First-principles data

DFT-HSE06 run on silicon vacancy (V_Si) in the vicinity of the Si(001)-HfO2 interface, 3.0 Å into the Si from interface 2, the lower (001) face of Si against HfO2, at a site bonded to 4 Si (remark: one site in one model) finished: total spin moment in charge state -2 = 0.00 μ_B, minimum Si–Si distance across the vacancy (q = -2) = 2.55 Å